CoBe2Si3 (I4cm), (100) face, no spin
functional: r2SCAN
surface energy: 1.0 J/m2

OF2 (Aea2), (100) face
functional: r²SCAN+rVV10
surface energy: 0.1 J/m2

LaGeSbO6 (P312), (11-22) face
functional: r2SCAN
surface energy: 1.2 J/m2

TlAlTe2 (I4/mcm), (110) face
functional: r²SCAN+rVV10
surface energy: 0.3 J/m2

MgAl2SiN4 (Pmn21), (110) surface
functional: r2SCAN
surface energy: 2.1 J/m2

FeNiBe2 (P4/mmm), (100) face
functional: r2SCAN
surface energy: 2.6 J/m2

Cu4Hg2Zn (R-3), (11-20) surface
functional: r2SCAN
remark: perhaps lowered by a distortion
surface energy: 1.0 J/m2

BeGaAsTe (Pmn2_1), (120) face
functional: r²SCAN+rVV10
surface energy: 0.7 J/m2

PdSiS3 (C2/m), (20-1) face
functional: r²SCAN+rVV10
surface energy: 0.2 J/m2

Zn4In2As3I5 (Cmm2), (010) face
functional: r²SCAN+rVV10
surface energy: 0.6 J/m2

La3Ti2Ge4N11 (Pc), (120) surface
functional: r2SCAN
remark: may be polar
surface energy: 1.5 J/m2

BaAl4Se7 (Pc), (012) face
functional: r2SCAN
surface energy: 0.4 J/m2

LuBO3 (Cmcm), (110) surface
functional: r2SCAN
surface energy: 0.8 J/m2

LiZr3Co3SnBi2 (P3m1), (11-20) surface, no spin
functional: r²SCAN+rVV10
surface energy: 1.8 J/m2

LiYCd2Te4 (P-3m1), (0001) face
functional: r²SCAN+rVV10
remark: may be polar
surface energy: 0.7 J/m2

PbHg3Ti4O12 (Im-3), (211) face
functional: r2SCAN
surface energy: 0.9 J/m2

NaMgScSe3 (R3m), (01-15) face
functional: r2SCAN
remark: may be polar
surface energy: 0.5 J/m2

Cd2Ge2AsP3 (C2), (40-1) face
functional: r2SCAN
surface energy: 0.7 J/m2

BaSbO3 (I4/m), (211) face
functional: r2SCAN
surface energy: 0.5 J/m2

Ta4PtP (P4/mcc), (101) face
functional: r2SCAN
surface energy: 2.4 J/m2

Y4C3 (I-43d), (211) surface
functional: r2SCAN
remark: may be polar
surface energy: 1.5 J/m2

LiZnPSe4 (I-4), (112) surface
functional: r²SCAN+rVV10
surface energy: 0.5 J/m2

BaAg2P4 (Fddd), (110) surface
functional: r²SCAN+rVV10
surface energy: 0.7 J/m2

Ta2CuZn3 (P63/mmc), (11-22) surface
functional: r2SCAN
surface energy: 2.2 J/m2

Li2Ti3Pd2AuIn3 (I4mm), (001) face
functional: r2SCAN
surface energy: 0.6 J/m2

Cs2Li2HfO4 (P4_2/mcm), (100) face
functional: r2SCAN
remark: perhaps lowered by a distortion
surface energy: 0.1 J/m2

MgSnAsP (I212121), (102) surface
functional: r²SCAN+rVV10
surface energy: 0.8 J/m2

LiTl2GaF6 (Fm-3m), (110) surface
functional: r2SCAN
surface energy: 0.3 J/m2

FeIr5 (Cmmm), (131) surface
functional: r2SCAN
surface energy: 2.4 J/m2

HfTaAs2 (P-6m2), (20-23) face
functional: r²SCAN+rVV10
surface energy: 1.9 J/m2

V3N (C2221), (112) surface
functional: r2SCAN
surface energy: 3.0 J/m2

Zr3TiPt2N (Fd-3m), (110) face
functional: r2SCAN
surface energy: 2.3 J/m2